When Li2CaGeO4 (No. 121) is calculated with HSE06, the formation energy is -2.32 eV atom⁻¹.
When CsK2Au3Sb2 (No. 166) is calculated with r2SCAN+rVV10, the formation energy is -0.54 eV atom⁻¹.
We ran r2SCAN on a (11-20)-oriented h-LuFeO3 surface (No. 185) and found that its specific surface energy is 1.12 J m-2.
We ran r2SCAN+rVV10 on ZrSeS (P21/m) and found that its elastic shear modulus is 24 GPa and its Young's modulus (Y) is 58 GPa.
We ran r2SCAN on ZnSnAs2 (No. 166) and found that its net magnetization is 0.00 μ_B/atom.
We ran r2SCAN on BaTe4O9 (No. 15) and found that its elastic shear modulus is 19 GPa and its Young's modulus (Y) is 47 GPa.
When Fe2Co3Si (No. 164) is calculated with r2SCAN, the maximum on-site magnetic moment is 3.11 μB, the magnetisation μ0M is 1.89 T, the magnitude of the spin polarisation of the Fermi-level density of states is 34 % and the lowest energy among non-FM spin configurations, referenced to FM is 108 meV per magnetic atom.
We ran r2SCAN+D4 on C14H9N2Cl (P21) and found that its calculated density is 1.50 g cm⁻³ and its E_hull (compound itself excluded from the hull) is 262 meV atom⁻¹.